DFT results

formula, case, theory, remark, result
gas-phase reaction Ir(thd)(chd) + NH3 → Ir(NH2)(chd) + Hthd, "chd: 1,3-cyclohexadiene, thd: 2,2,6,6-tetramethyl-3,5-heptanedionato", r2SCAN-D4//PBE0-D3(BJ), not checked against measurements, reaction enthalpy at 298 K 99.5 kJ/mol
gas-phase reaction Ge(dmamp)2 + NH3 → Ge(NH2)(dmamp) + Hdmamp, dmamp: 1-dimethylamino-2-methyl-2-propoxo, ωB97M(2)//PBE0-D3(BJ), not checked against measurements, reaction enthalpy at 298 K 68.5 kJ/mol
gas-phase reaction W(C6H6)2 → W(C6H6) + C6H6, -, RPBE//PBE0-D3(BJ), not checked against measurements; a ground state's spin is unsure, reaction enthalpy at 298 K 314.1 kJ/mol
gas-phase reaction IrF4 → IrF3 + F, -, CCSD(T)//PBE0-D3(BJ), not checked against measurements; the program warned about an electronic state, reaction enthalpy at 298 K 374.6 kJ/mol
gas-phase reaction MoO2(acac)2 → MoO(acac)2 + O, acac: acetylacetonate, PBE0-D3(BJ), not checked against measurements; a ground state's spin is unsure, reaction enthalpy at 298 K 511.1 kJ/mol; reaction entropy at 298 K and 1 bar 143 J/(mol K)
gas-phase reaction La(Me-amd)3 + H2O → La(OH)(Me-amd)2 + HMe-amd, "Me-amd: N,N'-dimethylacetamidinato", ωB97M(2)//PBE0-D3(BJ), not checked against measurements, reaction enthalpy at 298 K 8.9 kJ/mol
gas-phase protolytic ligand exchange between AlCl3 and HN(CH3)2 forming Al(N(CH3)2)Cl2 and HCl, -, r2SCAN-D4//ωB97X-D3(BJ), -, reaction enthalpy at 298 K 52.2 kJ/mol
gas-phase reaction GeBr4 + H2O → GeBr3(OH) + HBr, -, CCSD(T)//PBE0-D3(BJ), not checked against measurements, reaction enthalpy at 298 K 35.2 kJ/mol